DFT results

(NO₂)₂Zr₄(NO₃)(PO₄)₂(OH)F₁₀ (P1, #1) / HSE06 hybrid DFT / theoretical smallest direct band-gap energy E_g,dir 3.99 eV / theoretical band gap with SOC 3.98 eV
CaCu₃Ge₂V₂O₁₂ (Pn3̄, #201) / HSE06 hybrid DFT / theoretical smallest direct band-gap energy E_g,dir 2.66 eV
Cs₂LaF₅ (Pnma, #62) / r2SCAN meta-GGA / theoretical smallest direct band-gap energy E_g,dir 7.26 eV
B₂₆P₃ (P1̄, #2) / HSE06 hybrid DFT / theoretical smallest direct band-gap energy E_g,dir 2.25 eV
Be6SiC4 (R3m) / HSE06 hybrid DFT / theoretical smallest direct band-gap energy E_g,dir 2.67 eV
MnFe₂IrO₆ (P1, #1) / HSE06 hybrid DFT / theoretical smallest direct band-gap energy E_g,dir 1.70 eV / ρ_calc 7.33 g/cm³
BiSnCl₅ (P2₁/c, #14) / r2SCAN+rVV10 / theoretical smallest direct band-gap energy E_g,dir 3.28 eV
Ca₃ZrO₅ (C2/m, #12) / r2SCAN+rVV10 / theoretical smallest direct band-gap energy E_g,dir 4.49 eV
RbLiCl₂ (Cmcm, #63) / r2SCAN0 / theoretical smallest direct band-gap energy E_g,dir 7.65 eV / ρ_calc 2.55 g/cm³ / formation energy with respect to competing phases -4 meV per atom
Li3CuBeS3 (Cm) / HSE06 hybrid DFT / theoretical smallest direct band-gap energy E_g,dir 3.45 eV
wurtzite beryllium monoxide / HSE06 hybrid DFT / theoretical smallest direct band-gap energy E_g,dir 9.58 eV; vs observed: band gap 10.59 eV (wurtzite)
LaMoO₃ (R3̄c, #167) / r2SCAN+U / theoretical smallest direct band-gap energy E_g,dir 3.05 eV